Computed values

Task: estimate the r²SCAN0 result for SrSiF6 (space group I4/m).
Answer: theoretical smallest direct band-gap energy E_g,dir 10.72 eV, D_calc 2.91 g/cc and decomposition energy ΔE_d (compound minus competing phases) 35 meV atom⁻¹

Task: estimate the r²SCAN result for HgPt2I6 (space group P1).
Answer: theoretical E_gap 1.36 eV

Q: What does GGA-PBE give for BaSb₂O₆ (space group #162)?
A: The theoretical smallest direct band-gap energy E_g,dir is 3.07 eV.

Q: What does r²SCAN give for BaRh₃Pb₃ (space group #166)?
A: The formation energy is -0.14 eV per atom.

Q: What does r²SCAN give for TiCuBe (space group #74)?
A: The B_0 is 140 GPa.

Q: What does r²SCAN give for Y₂Ni₁₁Al₆ (space group #166)?
A: The formation energy is -0.50 eV per atom.

Q: What does r²SCAN give for Sc₃CoNi₂Sb₃ (space group #44)?
A: The excess of the DOS just below E_F over the DOS just above E_F is 56 % and the smaller of the densities of states just below and just above the Fermi level is 0.30 per eV per atom.

Q: What does HSE give for Hg₂HfF₈ (space group #9)?
A: The theoretical E_gap is 4.38 eV.